Formula, Symmetry, System, Method, Remark, Enthalpy of formation [eV per atom]
rhombohedral Nb8CuNi3Pt12, R-3m, -, r2SCAN, -, -0.36
cubic UPt4Sn, F-43m, -, MACE-MPA-0 (machine-learned potential), -, -0.54
tetragonal Ti4CoCu3, I4mm, -, LDA, doubtful: it includes the strain energy of another functional's geometry, -0.14
tetragonal CsNa2AsSe4, I-42m, -, PBEsol, -, -0.71
tetragonal Co4Pd4PtRu4, I4/m, -, BEEF-vdW, doubtful: it includes the strain energy of another functional's geometry, 0.19
trigonal Mg5ZnS4Te2, P3m1, -, PBEsol, -, -1.05
cubic PrAg7O12, Im-3, -, SevenNet-l3i5 (machine-learned potential), -, -0.35
rhombohedral Cs3In3Sb2, R-3m, -, HSE06, doubtful: it includes the strain energy of another functional's geometry, -0.13
rhombohedral LiCoC2O6, R-3, -, RPA@r2SCAN, -, -1.51
orthorhombic TaRh, Pmma, -, PET-OMat-S (machine-learned potential), -, -0.46
orthorhombic Rb3NbSe3Te, Cmc21, "Cm ordering, 40% unlike pairs", PBEsol, -, -0.99
tetragonal Sc3Cd2In, P4/mmm, -, PET-OMat-S (machine-learned potential), -, -0.35
orthorhombic Mg2Zn5O7, Imm2, -, PBEsol, -, -1.83
cubic RbKZnSe, F-43m, -, PBEsol, -, -0.48
triclinic C6H12Te2, P-1, -, LDA, doubtful: it includes the strain energy of another functional's geometry, -0.04
tetragonal VAu3, I4/mmm, -, mBEEF, not the ground state; doubtful: it includes the strain energy of another functional's geometry, -0.17